Calculated properties

Compound & Symmetry & System & Functional & Electron affinity χ [eV] \\
\hline
tetragonal YAgTe2 & P-421m & (100) surface plane, 3.5 Å thick film & LDA & 4.3 \\
BaMgC2O6 & R-3m & (11-20) surface, 5.0 Å film & PBE0@PBE & 1.7 \\
cubic boron arsenide & - & (110) surface plane, 11.9 Å thick film & PBE & 4.9 \\
trigonal CGeSi6 & P3m1 & (11-20) surface plane, 3.7 Å thick film & PBE & 4.4 \\
β-NaFeO2-type magnesium silicon nitride & - & (010) surface plane, 16.2 Å thick film & HSE06 & 2.1 \\
hexagonal Na3LiS4 & P-6m2 & (11-20) surface plane, 6.5 Å thick film & HSE06@PBE & 2.5 \\
gallium nitride & - & (10-10) slab, ~11 Å thick, outermost Ga replaced by In & r2SCAN+D3(BJ) & 4.3 \\
wolframite-type manganese tungstate & - & (001) surface plane, 7.5 Å thick film & PBE & 4.3 \\